* LaScPd6 (space group P4/mmm), neutral Sc-on-La antisite (Sc_La), 32-atom supercell: r2SCAN+SOC density of states within about 0.4 eV of the Fermi level 0.472 states/eV per atom